Cu2MnZrS4 [Fmm2, No. 42], neutral v_{Cu}, supercell size: 32 atoms | hybrid DFT (HSE06) | computed HOMO-LUMO gap 0.000 eV
In5Ga2AsSb6 [P1], neutral As-on-Ga antisite (next to 4 Sb), 28-atom cell | hybrid DFT (HSE06) | computed HOMO-LUMO gap 0.000 eV
ordered Hf0.5Zr0.5SSe, As_{S} (next to 2 Hf and 1 Zr) in a sheet, on 1 of 12 sublattice sites | hybrid DFT (HSE06) | computed HOMO-LUMO gap 0.000 eV
Ag6GeSO8 [I41/amd, No. 141] | hybrid DFT (HSE06) | computed HOMO-LUMO gap 0.802 eV